VMgLiO4 (space group Cmcm) by r²SCAN → r2SCAN Boltzmann-transport lattice thermal conductivity κl along the best-conducting direction at 300 K 8.90 W/(m K), MFP below which phonons contribute 50% of κ_lat at 300 K (r²SCAN, BTE) 22.6 nm, average lattice thermal conductivity κL at 300 K without isotope scattering (Boltzmann transport equation, r2SCAN) 8.30 W/(m K), relative weight of four-phonon processes in the scattering of heat-conducting phonons at 300 K (r2SCAN Boltzmann transport) 8 %